Task: estimate the rev-vdW-DF2//r²SCAN+rVV10 result for the reaction Ni* + 2 Cl* + 2 PMe3(g) → Ni vacancy + NiCl2(PMe3)2(g) at a top Ni atom (originally bonded to 5 Cl) on (10-14) NiCl2 surface (1.44 nm² cell) (remark: not checked against measurements; another spin state is close in energy; its electronic state is in doubt).
Answer: overall reaction energy per atom removed -0.72 eV

Q: What does rev-vdW-DF2//r²SCAN+rVV10 give for the reaction Al* + 3 F* + CH3OH(g) → Al vacancy + AlF2(OCH3)(g) + HF(g) at a top Al atom (originally bonded to 4 F and 2 O) on amorphous AlOF (in a rebuilt form of the surface, 1.39 nm² cell) (remark: r2SCAN+rVV10 missed its lab check on which materials etch; one site of one small amorphous model)?
A: The overall reaction energy per atom removed is 5.13 eV.

Q: What does RPBE//r²SCAN+rVV10 give for the etch reaction AlF3(s) + HCl(g) → AlF2Cl(g) + HF(g) of crystalline AlF3 in R-3c (remark: only r2SCAN+rVV10 has a lab check's verdict)?
A: The overall reaction energy per atom removed is 2.01 eV.

Task: estimate the r²SCAN+rVV10 result for the reaction Hf* + 4 F* + SiH4(g) → HfHF3(g) + SiH3F(g) at the added Hf atom (originally bonded to 6 F) on HfF4(100) plus one HfF4 unit (1.52 nm² cell) (remark: this method missed its lab check on which materials etch).
Answer: overall reaction energy per atom removed 3.12 eV

Q: What does ωB97M-V//r²SCAN+rVV10 give for the reaction Zr* + 4 F* + 3 HBr(g) → Zr vacancy + ZrFBr3(g) + 3 HF(g) at a top Zr atom (originally bonded to already come out onto the surface, 6.4 Å from its site, and has 6 F) on fluorinated monoclinic ZrO2(-111), with 18.0 F per nm² (in a rebuilt form of the surface, 1.33 nm² cell) (remark: r2SCAN+rVV10 missed its lab check on which materials etch; the surface has many rebuilt forms, and lower ones may exist; the surface is metastable, as it has a lower form)?
A: The overall reaction energy per atom removed is 3.18 eV.

Task: estimate the ωB97M-V//r²SCAN+rVV10 result for the reaction In* + 3 F* + CO(g) → In vacancy + InF3(CO)(g) at a top In atom (originally bonded to 3 O and 3 F) on fluorinated bixbyite In2O3(111) with 3.4 F/nm² (1.78 nm² cell) (remark: not checked against measurements).
Answer: overall reaction energy per atom removed 6.19 eV

Task: estimate the r²SCAN+rVV10 result for the reaction Ga* + 3 F* + 3 Hhfac(g) → Ga vacancy + Ga(hfac)3(g) + 3 HF(g) at a top Ga atom (originally bonded to 5 F) on amorphous GaF3 (1.39 nm² cell) (remark: this method missed its lab check on which materials etch; one site of one small amorphous model).
Answer: overall reaction energy per atom removed 1.50 eV

Q: What does ωB97M-V//r²SCAN+rVV10 give for the reaction Zr* + 4 F* + 4 SiCl4(g) → ZrCl4(g) + 4 SiFCl3(g) at the added Zr atom (originally bonded to 6 F) on β-ZrF4(100) with one added ZrF4 unit (1.54 nm² cell) (remark: r2SCAN+rVV10 missed its lab check on which materials etch)?
A: The overall reaction energy per atom removed is 0.83 eV.

Q: What does r²SCAN+rVV10 give for the reaction Zn* + 2 F* + N2H4(g) → Zn vacancy + ZnF2(N2H4)(g) at a top Zn atom (originally bonded to 4 F and 1 O) on fluorinated wurtzite ZnO(10-10), with 11.9 F per nm² (1.34 nm² cell) (remark: not checked against measurements; the surface is metastable, as it has a lower form)?
A: The overall reaction energy per atom removed is 1.65 eV.

Task: estimate the RPBE//r²SCAN+rVV10 result for the etch reaction SnF4(s) + HI(g) → SnF3I(g) + HF(g) of crystalline SnF4 in I4/mmm (remark: only r2SCAN+rVV10 has a lab check's verdict).
Answer: overall reaction energy per atom removed -0.44 eV

Task: estimate the ωB97M-V//r²SCAN+rVV10 result for the reaction In* + 3 F* + 2 H(Me2amd)(g) → In vacancy + InF(Me2amd)2(g) + 2 HF(g) (Me2amd = N,N'-dimethylacetamidinate) at a top In atom (originally bonded to 6 F) on (01-12) InF3 surface (1.17 nm² cell) (remark: r2SCAN+rVV10 missed its lab check on which materials etch).
Answer: overall reaction energy per atom removed 4.06 eV

Q: What does RPBE//r²SCAN+rVV10 give for the reaction Zr* + 4 F* + CO(g) → Zr vacancy + ZrF4(CO)(g) at a top Zr atom (originally bonded to 6 F) on (-111) surface of β-ZrF4 (1.80 nm² cell) (remark: not checked against measurements)?
A: The overall reaction energy per atom removed is 0.42 eV.

Task: estimate the r²SCAN+rVV10 result for the reaction Hf* + 4 F* + 2 SiCl4(g) → Hf vacancy + HfF2Cl2(g) + 2 SiFCl3(g) at a top Hf atom (originally bonded to 5 F and 1 O) on amorphous HfO2 with 6.7 F per nm² (1.19 nm² cell) (remark: this method missed its lab check on which materials etch; one patch of a glass that a learned potential made; the surface is metastable, as it has a lower form).
Answer: overall reaction energy per atom removed 3.60 eV

Task: estimate the RPBE//r²SCAN+rVV10 result for the reaction Al* + 3 F* + 3 C2H6(g) → Al vacancy + Al(C2H5)3(g) + 3 HF(g) at a top Al atom (originally bonded to 2 O and 2 F) on amorphous Al2O3 with 7.2 F/nm² (1.11 nm² cell) (remark: r2SCAN+rVV10 missed its lab check on which materials etch; one patch of a glass that a learned potential made; the surface is metastable, as it has a lower form).
Answer: overall reaction energy per atom removed 7.75 eV

Q: What does r²SCAN+rVV10 give for the reaction La* + 3 Cl* + 3 CH4(g) → La vacancy + La(CH3)3(g) + 3 HCl(g) at a top La atom (originally bonded to 8 Cl) on (10-10) LaCl3 surface (1.96 nm² cell) (remark: this method missed its lab check on which materials etch)?
A: The overall reaction energy per atom removed is 13.36 eV.

Q: What does HSE06-D3(BJ)//r²SCAN+rVV10 give for the etch reaction CaF2(s) + CH3COOH(g) → CaF(CH3COO)(g) + HF(g) of crystalline CaF2 in Fm-3m (remark: only r2SCAN+rVV10 has a lab check's verdict)?
A: The overall reaction energy per atom removed is 4.12 eV.